First-principles data

r2SCAN+rVV10//rev-vdW-DF2 run on reaction Ru(C2H5)(Cp)* → Ru(C2H5)* + (Cp)* on Ru(10-15) (remark: this method puts whole depositions too far uphill) finished: reaction energy with each species adsorbed separately = -0.48 eV
harmonic transition-state theory on rev-vdW-DF2 run on elementary step CH₃C(CH)CH₂* → CH₂C(CH)CH₂* + H* at the Al/Rh-terminated (110) surface of RhAl (remark: this method missed its lab check on barriers) finished: log₁₀ of the forward rate constant k_f (s⁻¹) at 200 °C = 4.7, log₁₀ of the forward rate constant k_f (s⁻¹) at 300 °C = 6.1, log₁₀ of the forward rate constant k_f (s⁻¹) at 400 °C = 7.0, log10 of the reverse rate coefficient in s⁻¹ per surface site at 300 °C, for unit coverages of the reacting species = 8.7
DD-RSH-CAM run on 3C-SiC (space group F-43m, cubic), H substituting for C finished: minimum H–Si interatomic distance in charge state +1 = 1.61 Å, distance of the H atom from the lattice site, charge +1 = 1.04 Å, minimum H–Si interatomic distance in charge state 0 = 1.61 Å, distance of the H atom from the lattice site, charge 0 = 0.94 Å
PBEsol + Boltzmann transport run on Al-terminated CsCl-type NiAl(100) with one adsorbed Al atom per cell, 131 Å² surface cell (remark: the same calculation in r2SCAN missed its lab check on pure metals) finished: non-specularity 1 − p of electron scattering (0 if specular) = 0.251, resistivity size-effect coefficient per surface, Δρ × t, thick-film limit = 2.88 μΩ cm nm, effective diffuse-scattering area per defect = 30.0 Å², defect-induced increase in the resistivity-thickness product, scaled to a defect density of 1 nm⁻² = 3.43 μΩ cm nm
DFT (r2SCAN) run on interstitially incorporated Ge in amorphous TiN, relaxed from the largest voids, mean over sites (remark: not checked against measurements; a learned potential made the glass; the glass settled further at some sites) finished: solution energy relative to bulk Ge = 1.40 eV
DFT (r2SCAN) run on interstitially incorporated Si in amorphous TiSi, relaxed from the largest voids, mean over sites (remark: not checked against measurements; a learned potential made the glass) finished: solution energy relative to bulk Si = 0.38 eV
DFT (PBEsol) run on melt-quenched Ti₃SiN₄ film of about 10 Å thickness between two fcc Cu(111) crystals, the lowest in energy of 3 small samples, listed from the bottom up, close-packed rows parallel, the two leads aligned (remark: the same calculation in r2SCAN missed its lab check; a learned potential made the glass) finished: unrelaxed work of separation at the weakest rigid cut = 2.13 J/m2, relaxed separation work at the cut weakest under rigid separation = 1.53 J/m2, unrelaxed W_ad, lower Cu/Ti₃SiN₄ = 2.83 J/m2, W_sep (rigid), Ti₃SiN₄ to upper Cu = 2.13 J/m2
optB88-vdW//rev-vdW-DF2 run on the reaction MoCl5(g) + 5 Zn(C2H5)2(g) → Mo(s) + 5 Zn(C2H5)Cl(g) + 5 C2H4(g) + 5/2 H2(g) (remark: this method missed its lab check, putting depositions too far uphill) finished: electronic energy of reaction = 0.03 eV, ΔG_rxn (200 °C, each gas at 1 bar) = -4.87 eV, ΔG_rxn (300 °C, each gas at 1 bar) = -5.74 eV, ΔG_rxn (400 °C, each gas at 1 bar) = -6.61 eV
HSE06-D3//r2SCAN+rVV10 run on RuCp2 adsorbed on Si(100)-(2×1), with one OH and one H on each dimer, and every OH on the same side of the row, coverage 0.85 per nm², intact (remark: not checked against measurements) finished: binding energy to the surface (negative if bound) = -0.85 eV
LAK with a full core hole on r2SCAN geometries run on non-crystalline InGaZnO₄ formed by cooling at 3 kelvin per picosecond, O atom (neighbours Ga at 1.90 Å (which has 4 O), Ga at 2.03 Å (5 O), In at 2.11 Å (4 O)), defect-free, quenched sample 1, 1 eV broadening, energy scale calibrated to ZnO's measured peak (remark: such values missed their lab check; a learned potential made the glass) finished: O K-edge absorption onset at a cross section of 0.25 Mb = 531.99 eV, O K-edge XAS intensity-weighted average energy (IWAE, 528–548 eV) = 538.35 eV, O K-edge XAS peak position (1st of 3 peaks) = 534.7 eV, O K-edge XAS peak position (peak 2 of 3) = 537.4 eV, energy position of peak 3 of 3 in the O K-edge absorption spectrum = 539.6 eV
r2SCAN-D4//ωB97X-D3(BJ) run on gas-phase dissociative attachment of an electron to Hf(SH)₂ (ionic fragment: rearranged Hf(SH)⁻, neutral fragment: SH) (remark: not checked against measurements) finished: thermochemical reaction threshold ΔE(0 K) = 1.25 eV
r2SCAN+rVV10 run on bare α-quartz SiO2(0001), closed by siloxane bridges, band of the antisymmetric deformation of CH3 bonded to C (mixed with the scissor of CH2 bonded to C and N; antisymmetric deformation of CH3 bonded to N; 10 modes per cell) at the reacting site after the step Hf(NEtMe)4 → Hf(NEtMe)3* + NEtMe*, 1.4 nm² cell (remark: such values missed their lab check in r2SCAN+rVV10; the product may have lower forms) finished: mean harmonic wavenumber weighted by IR intensity = 1477 cm-1, harmonic wavenumber after deuteration (H → D) = 1064 cm-1
optB88-vdW//PBE0-D3(BJ) run on the gas-phase reaction MoOI2 → MoI2 + O (remark: not checked against measurements) finished: reaction enthalpy at 298 K = 705.4 kJ mol⁻¹
r2SCAN+rVV10 run on surface-hydroxylated m-HfO₂(-111) (2.3 OH_t and 2.3 OH_br per nm²), surface O atom (bonded to H and 2 Hf; 0.3 Å below the adsorbate-free surface's top heavy atom) beside intact adsorbed NMe3, coverage 0.76 per nm² finished: O–H bond length = 0.96 Å, shortest O–Hf bond length = 2.21 Å, maximum O–Hf bond length = 2.30 Å
ωB97M-V//ωB97X-D3(BJ) run on gas-phase dissociation AlMe(SiMe3) → AlMe + SiMe3 (remark: not checked against measurements) finished: bond dissociation energy (BDE) at 0 K = 1.29 eV
DFT (r2SCAN) run on crystalline silicon (Fd-3m) doped to 1.5×10²¹ cm⁻³ with substitutional tellurium (3.12 atomic percent), periodic array of neutral dopants, at the undoped r2SCAN lattice, no spin-orbit coupling (remark: not checked against measurements) finished: Bloch character of the unfolded band at the Fermi energy = 68 %, contribution of tellurium orbitals to the band on the Fermi surface (FS) = 14 %, contribution of the replaced host atom to the band at the Fermi surface before doping = 3.1 %
DFT (r2SCAN) run on a-InGaZnO (In:Ga:Zn = 1:2:1), H atom (neighbours Ga at 1.60 Å (which has 3 O), Ga at 2.20 Å (3 O), In at 2.23 Å (4 O); nearest O at 2.65 and 2.69 Å) at an O vacancy holding one H (charge 0; as H on metal; the missing O was bonded to 1 In, 2 Ga and 1 Zn; nearest metals Ga at 1.7 Å, In at 1.8 Å, Ga at 2.1 Å, Zn at 2.6 Å and Zn at 3.6 Å) (remark: not checked against measurements; a learned potential made the glass; this form is never the stable one in HSE06) finished: ¹H isotropic hyperfine parameter a = 122 MHz, ¹H HFCC (smallest-magnitude principal component) = 114 MHz, principal value of A(¹H) with the second-largest magnitude = 115 MHz, largest-magnitude eigenvalue of the ¹H hyperfine matrix = 137 MHz
rev-vdW-DF2//r2SCAN+rVV10 run on bare Pt(111) surface, reaction Hf(MeCp)2Me2 → C14H19Hf* + H* (by C-H scission; Hf(MeCp)2Me2 = dimethylbis(methylcyclopentadienyl)hafnium), 1.07 nm² cell (remark: not checked against measurements; its electronic state is in doubt) finished: energy of the adsorbed products relative to the separated reactants = -2.01 eV
r2SCAN+rVV10 run on amorphous Si3N4 with 4.3 NH2 and 4.3 NH per nm², reaction N-H* + SiH3Me → N-SiH2Me* + H2 (SiH3Me = methylsilane), 1.16 nm² cell (remark: this method missed its lab check on barriers; its edge-sharing tetrahedra may be unusually reactive; one patch of a glass that a learned potential made; the slab has a lower form) finished: transition-state energy relative to the adsorbed state = 1.42 eV, apparent activation energy relative to the separated reactants = 1.02 eV
hybrid DFT (HSE06) run on t-phase HfO₂ (space group P42/nmc) with 75 cation% Zr, stress-free, one quasi-random Zr24Hf8O64 cell (remark: the same calculation in r2SCAN+rVV10 missed its lab check) finished: average clamped static dielectric constant = 56.8, smallest principal static relative permittivity, strain-clamped = 18.0, ε_2^S (static, ε_1^S ≤ ε_2^S ≤ ε_3^S, principal values) = 76.1, highest principal static k value at fixed strain = 76.2
harmonic transition-state theory on r2SCAN+rVV10//rev-vdW-DF2 run on cyclo[C(CH₂)CHCHCHCH]* → cyclo[C(CH₂)CCHCHCH]* + H* on Al/Sc-terminated Al₃Sc(111) (remark: the same calculation in rev-vdW-DF2 missed its lab check on barriers) finished: log₁₀ of the forward rate constant k_f (s⁻¹) at 200 °C = -1.3, log₁₀ of the forward rate constant k_f (s⁻¹) at 300 °C = 1.2, log₁₀ of the forward rate constant k_f (s⁻¹) at 400 °C = 3.0, log10 of the reverse rate coefficient in s⁻¹ per surface site at 300 °C, for unit coverages of the reacting species = 0.5, log10 of the reactive sticking probability at 300 °C = 0.0
rev-vdW-DF2 run on single Hf atom adsorbed on a suspended 2H-WS₂ monolayer finished: stable defect charge q (E_F = midgap) = 1 e
LAK run on rubidium-intercalated graphite (RbC₈), r2SCAN structure, axes a < b < c finished: ballistic conductance per unit area across the (111) plane = 0.390 ×10¹⁵ S/m²
ωB97M-V//ωB97X-D3(BJ) run on gaseous Ti(NHMe)4, name: tetrakis(methylamido)titanium finished: N 2p weight in the hole orbital created by vertical ionization = 80 %, H 1s weight in the hole orbital created by vertical ionization = 10 %, Ti 3d weight in the hole orbital created by vertical ionization = 6 %, RMS radius of the vertically ionized orbital = 1.9 Å
DD-r2SCAN run on monoclinic ZrO2 (space group P21/c), vacancy of Zr, net spin 0 μB at charge -2 and 1 μB at charge -3, in a metastable form at charge -3 (remark: one charge is never the lowest (negative U); one vibration describes it poorly; the host also self-traps holes; from an extrapolated curve; such barriers missed their lab check, and real ones can be far lower) finished: Marcus hole-capture barrier, q = -3 = 0.10 eV
r2SCAN molecular dynamics run on Ge (space group Fd-3m), recoiling Ge atom, bonded to 4 Ge, 144-atom cell at 0 K, kicked about 3° off [-1-1-1], 69° from pointing at a bonded neighbour, on a line that passes 2.1 Å from the Ge atom 4.2 Å ahead finished: peak displacement of the struck atom (6.91 eV recoil) = 2.66 Å, peak displacement of the struck atom (8.29 eV recoil) = 3.15 Å, peak displacement of the struck atom (9.09 eV recoil) = 3.46 Å, peak displacement of the struck atom (9.95 eV recoil) = 5.38 Å
LAK on r2SCAN geometries run on a-InGaZnO (In:Ga:Zn = 5:1:6), Zn atom (bonded to 4 O; 3.29 Å from the defect) at interstitial H (charge +1; as a hydroxyl; nearest metals Zn at 2.5 Å, Zn at 2.6 Å, In at 2.7 Å, In at 3.0 Å and Zn at 3.3 Å) (remark: such values missed their lab check; a learned potential made the glass; the sign means little, as η is near 1) finished: electric quadrupole interaction constant C_Q(⁶⁷Zn) = -26.7 MHz
rev-vdW-DF2//r2SCAN+rVV10 run on fluorinated (0001)-oriented alpha-phase Al₂O₃, fluorine areal density 10.2×10¹⁴ cm⁻², reaction Al* + 3 F* + Zn(C2H5)2(g) → Al vacancy + AlF2(C2H5)(g) + ZnF(C2H5)(g) at a top Al atom (originally bonded to 3 F and 3 O), in a rebuilt form of the surface, 1.37 nm² cell (remark: r2SCAN+rVV10 missed its lab check on which materials etch; the starting site has a lower form; the surface has many rebuilt forms, and lower ones may exist) finished: net reaction energy per atom removed = 4.52 eV
transition-state theory with Eckart tunneling on ωB97M-V//ωB97X-D3(BJ) run on gas-phase ligand-exchange pathway from SiH₃N(CH₃)₂ + Al(C₂H₅)₃ to SiH₂(CH₂CH₃)(N(CH₃)₂) + AlH(C₂H₅)₂ (remark: not checked against measurements) finished: log10 of the bimolecular rate constant in cm³/(molecule·s) at 100 °C (high-pressure limit) = -23.7, log10 of the bimolecular rate constant in cm³/(molecule·s) at 200 °C (high-pressure limit) = -22.2, log10 of the bimolecular rate constant in cm³/(molecule·s) at 300 °C (high-pressure limit) = -21.2, log10 of the bimolecular rate constant in cm³/(molecule·s) at 400 °C (high-pressure limit) = -20.5
r2SCAN+rVV10 run on monoclinic (P21/c) ZrO2 with Ga on 6.25% of the cation sites, Sc on 6.25% of the cation sites and compensating vacancies on 3.12% of the O sites, stress-free, one quasi-random Zr28Ga2Sc2O62 cell finished: monoclinic angle β = 99.2 deg, V/N_cation = 34.78 Å^3
scalar-relativistic ωB97M-V run on Mn–Fe pair (neutral atoms, isolated), lowest electronic state found, classical scattering by the repulsive part of the potential, by centre-of-mass energy (remark: not checked against measurements) finished: diffusion cross-section Q⁽¹⁾ at E = 100 eV = 2.86 Å², diffusion cross-section Q⁽¹⁾ at E = 300 eV = 1.81 Å², diffusion cross-section Q⁽¹⁾ at E = 1000 eV = 1.00 Å², diffusion cross-section Q⁽¹⁾ at E = 3000 eV = 0.530 Å²
DFT (PBEsol) run on Pd-Sn compound PdSn₃ (space group Cmce, orthorhombic), r2SCAN structure, axes b < c < a finished: ballistic conductance per unit area across the (111) plane = 0.409 ×10¹⁵ S/m²